Within ωB97M-V/SMD//B3LYP-D4 with no outer waters, aqueous [Mg(C6H4O2)(H2O)4] (octahedral, singlet, ligand bound by 2 phenolic O; ligand, in any protonation state: catecholate) is found to have a Wiberg bond order from Mg to the ligand's phenolic O of 0.12, a lowest Wiberg bond order from Mg to water of 0.08 and a highest Wiberg bond order from Mg to water of 0.09.